DFT results

Within r2SCAN+SOC, the Au-In-Bi compound Au2InBi (space group P-6m2) (remark: doubtful) is found to have a mixing enthalpy with respect to P63/mmc AuBi and P63/mmc AuIn of 8.697 meV per atom.
the La-Au-Ga compound La3AuGa2 (space group P4/mmm) was studied in PBEsol, where its lowest zone-center optical phonon frequency (negative if imaginary) equals 52.18 cm-1.
Fe substituting for Ni in Ti4NiC2 (space group Cmcm) (1 in 6) was studied in r2SCAN, where its ΔE_sub equals 1.1 eV.
A neutral In vacancy in InAl3P3As (space group R3m) (32-atom cell, from the pure elements) was studied in r2SCAN (remark: doubtful), where its formation energy equals 4.2 eV.
Within MS-PBEl, Ta5NbW6 (space group Immm) (remark: doubtful: it includes the strain energy of another functional's geometry) is found to have an E_form of -0.1 eV atom⁻¹.
A neutral Co-on-Au antisite in Sc5Co2Au (space group Fmmm) (32-atom cell) was studied in HSE06, where its electronic density of states near the Fermi level (within about 0.4 eV) equals 0.628 states/eV per atom.
Within HSE06, the (10-10) surface of Ti6Bi2P (space group P-62m) (12.5 Å film) is found to have a computed band gap of 0.0 eV.
Within PBEsol, the point defect In(Pb) (next to 4 S and 2 Se) in PbSnSSe (space group P2/m) (on 1 of 8 sublattice sites) (remark: doubtful) is found to have a ΔE_sub of 0.4 eV.
Within WC, NaLi2TeF (space group P4/mmm) is found to have a bulk modulus B_0 of 43 GPa.
The point defect Ge(P) (next to 1 Al and 3 Ga) in Ga2Al3N3P2 (space group R3m) (on 1 of 8 sublattice sites) was studied in r2SCAN+SOC, where its ΔE_sub equals 1.7 eV.
Cs2Tl3Br5 (space group C2/m) was studied in r2SCAN, where its conduction-band effective mass equals 0.87 m₀.
the Ag-In-Bi compound Ag2In3Bi (space group Fmm2) was studied in LDA, where its electronic density of states near the Fermi level (within about 0.4 eV) equals 0.422 states/eV per atom.
Within AM05, the (10-10) surface plane of Mg-Pd-Ag compound Mg4Pd2Ag3 (space group P-3m1) (t_film = 7.8 Å) (remark: doubtful) is found to have an electronic density of states near the Fermi level (within about 0.2 eV) of 0.346 states/eV per atom.
A freestanding sheet of ordered Hf0.5Ti0.5Te2 (space group P2/m) (2 ML) was studied in HSE06+D3(BJ), where its E_vac − E_F equals 4.8 eV.
Within r2SCAN, CoAsO4 (110) (space group Imma) (t_film = 6.0 Å) is found to have a specific surface energy of 1.1 J m⁻².
The point defect Cd(In) (next to 3 As and 1 Sb) in ordered In0.25Al0.75As0.125Sb0.875 (space group P3m1) (on 1 of 6 sublattice sites) was studied in r2SCAN, where its a equals 4.370 Å, its cell length c equals 28.96 Å, its avg. dopant–NN distance (4 neighbors) equals 2.710 Å and its relative change in mean atomic volume equals -0.167 %.